With the study of doping limits (r²SCAN, against HSE06's band edges), we obtain for half-Heusler ZrNiGe in F-43m a p-type doping limit above the VBM of -0.36 eV and an EC − EF at the n-type doping limit of -1.02 eV. With the study of doping limits (r²SCAN, against HSE06's band edges), we obtain for O2 Rb2 Zn1 in Ibam, No. 72 a p-type doping limit above the VBM of 0.14 eV and an EC − EF at the n-type doping limit of 0.74 eV. Calculations on Li2 Mg2 Se6 Si3 Te3 in P1, No. 1 with the study of doping limits (r²SCAN, against HSE06's band edges) yield a p-type doping limit above the VBM of 1.27 eV, an EC − EF at the n-type doping limit of 1.18 eV and a min(n-type doping limit below CBM, p-type doping limit above VBM) of 1.18 eV. Calculations on LuY3S6 in P21/m with the study of doping limits (r²SCAN+rVV10, against HSE06's band edges) yield a p-type doping limit above the VBM of 0.06 eV and an EC − EF at the n-type doping limit of -1.06 eV. With the study of doping limits (r²SCAN+rVV10, against HSE06's band edges), we obtain for CdInAsTe in Pmn21 a p-type doping limit above the VBM of 0.09 eV and an EC − EF at the n-type doping limit of -0.53 eV. With the study of doping limits (r²SCAN, against HSE06's band edges), we obtain for Ag1 Au1 In1 O4 Sc1 in P21/m, No. 11 a p-type doping limit above the VBM of -0.55 eV. Calculations on Ga4 S3 Se1 in P63/mmc, No. 194 with the study of doping limits (r²SCAN+rVV10, against HSE06's band edges) yield a p-type doping limit above the VBM of -0.30 eV, an EC − EF at the n-type doping limit of -0.23 eV and a larger of the n-type and p-type doping limits of -0.23 eV. With the study of doping limits (r²SCAN, against HSE06's band edges), we obtain for I1 P1 Zn2 in I-42d, No. 122 a p-type doping limit above the VBM of 0.53 eV, an EC − EF at the n-type doping limit of 0.92 eV and a min(n-type doping limit below CBM, p-type doping limit above VBM) of 0.53 eV. With the study of doping limits (r²SCAN+rVV10, against HSE06's band edges), we obtain for As5 In7 Te3 in Cc, No. 9 a p-type doping limit above the VBM of -0.06 eV and an EC − EF at the n-type doping limit of -0.41 eV. With the study of doping limits (r²SCAN+rVV10, against HSE06's band edges), we obtain for rock-salt thallium chloride in Fm-3m, No. 225 a p-type doping limit above the VBM of 0.03 eV. Calculations on OsAsP in Pmn21 with the study of doping limits (r²SCAN, against HSE06's band edges) yield a p-type doping limit above the VBM of -0.35 eV and an EC − EF at the n-type doping limit of -0.27 eV. Calculations on La4Y2Cu3P3O6 in Cmcm with the study of doping limits (r²SCAN, against HSE06's band edges) yield a p-type doping limit above the VBM of -0.84 eV and an EC − EF at the n-type doping limit of 0.52 eV. With the study of doping limits (r²SCAN+rVV10, against HSE06's band edges), we obtain for Ga6Te5Se in Cmc21 a p-type doping limit above the VBM of -1.05 eV. Calculations on Al2 Mg1 Te4 in Aem2, No. 39 with the study of doping limits (r²SCAN+rVV10, against HSE06's band edges) yield a p-type doping limit above the VBM of 0.81 eV, an EC − EF at the n-type doping limit of 0.62 eV and a min(n-type doping limit below CBM, p-type doping limit above VBM) of 0.62 eV. Calculations on Cd1 Se5 Sn4 in P3m1, No. 156 with the study of doping limits (r²SCAN+rVV10, against HSE06's band edges) yield a p-type doping limit above the VBM of -0.24 eV and an EC − EF at the n-type doping limit of 0.28 eV. Calculations on Al3 Cu2 Ga3 S9 Te1 in P1, No. 1 with the study of doping limits (r²SCAN, against HSE06's band edges) yield a p-type doping limit above the VBM of 1.15 eV, an EC − EF at the n-type doping limit of 1.02 eV and a min(n-type doping limit below CBM, p-type doping limit above VBM) of 1.02 eV. With the study of doping limits (r²SCAN+rVV10, against HSE06's band edges), we obtain for Se1 Te2 Y2 in R-3m, No. 166 a p-type doping limit above the VBM of 0.44 eV and an EC − EF at the n-type doping limit of -0.74 eV. With the study of doping limits (r²SCAN, against HSE06's band edges), we obtain for MgGe2S2 in P-3m1 a p-type doping limit above the VBM of -0.94 eV and an EC − EF at the n-type doping limit of -0.21 eV. With the study of doping limits (r²SCAN+rVV10, against HSE06's band edges), we obtain for In3W4Se11 in P-3 a p-type doping limit above the VBM of -1.40 eV. Calculations on Rb3AuSe2 in R-3c with the study of doping limits (r²SCAN+rVV10, against HSE06's band edges) yield a p-type doping limit above the VBM of -0.04 eV and an EC − EF at the n-type doping limit of 0.27 eV. Calculations on Hg1 K2 O2 in I4/mmm, No. 139 with the study of doping limits (r²SCAN, against HSE06's band edges) yield a p-type doping limit above the VBM of -0.18 eV and an EC − EF at the n-type doping limit of -0.57 eV. With the study of doping limits (r²SCAN, against HSE06's band edges), we obtain for Cd1 Ge3 Li6 S4 Se4 Te2 in C2, No. 5 a p-type doping limit above the VBM of 1.07 eV, an EC − EF at the n-type doping limit of 1.04 eV and a min(n-type doping limit below CBM, p-type doping limit above VBM) of 1.04 eV. Calculations on Cu1 Li1 O1 in I4/mmm, No. 139 with the study of doping limits (r²SCAN, against HSE06's band edges) yield a p-type doping limit above the VBM of 0.08 eV and an EC − EF at the n-type doping limit of 0.43 eV. Calculations on O8 Sn2 Ti3 in R-3m, No. 166 with the study of doping limits (r²SCAN+rVV10, against HSE06's band edges) yield a p-type doping limit above the VBM of 1.31 eV, an EC − EF at the n-type doping limit of 0.19 eV and a min(n-type doping limit below CBM, p-type doping limit above VBM) of 0.19 eV. With the study of doping limits (r²SCAN, against HSE06's band edges), we obtain for TmVO4 in I41/a a p-type doping limit above the VBM of 1.24 eV and an EC − EF at the n-type doping limit of -0.22 eV. With the study of doping limits (r²SCAN, against HSE06's band edges), we obtain for CaAgAsO4 in Cmcm a p-type doping limit above the VBM of 0.65 eV, an EC − EF at the n-type doping limit of 1.27 eV and a min(n-type doping limit below CBM, p-type doping limit above VBM) of 0.65 eV. With the study of doping limits (r²SCAN, against HSE06's band edges), we obtain for Ag3 Na1 O6 Ti2 in C2/m, No. 12 a p-type doping limit above the VBM of 0.74 eV and an EC − EF at the n-type doping limit of 0.98 eV. Calculations on As1 K2 Mg2 P1 in Pmma, No. 51 with the study of doping limits (r²SCAN, against HSE06's band edges) yield a p-type doping limit above the VBM of -0.36 eV, an EC − EF at the n-type doping limit of -0.16 eV and a larger of the n-type and p-type doping limits of -0.16 eV. Calculations on Cu2 Li1 P1 S4 in Pmn21, No. 31 with the study of doping limits (r²SCAN, against HSE06's band edges) yield a p-type doping limit above the VBM of -0.70 eV and an EC − EF at the n-type doping limit of 1.26 eV. With the study of doping limits (r²SCAN, against HSE06's band edges), we obtain for Ag2 Ga3 Mg1 Na1 S8 Zn1 in P2, No. 3 a p-type doping limit above the VBM of 0.86 eV, an EC − EF at the n-type doping limit of 1.18 eV and a min(n-type doping limit below CBM, p-type doping limit above VBM) of 0.86 eV. With the study of doping limits (r²SCAN, against HSE06's band edges), we obtain for Mg4 O11 Zn7 in Cc, No. 9 a p-type doping limit above the VBM of 0.16 eV and an EC − EF at the n-type doping limit of -1.34 eV. Calculations on O4 Pd1 Zn2 in Cmmm, No. 65 with the study of doping limits (r²SCAN, against HSE06's band edges) yield a p-type doping limit above the VBM of 1.01 eV.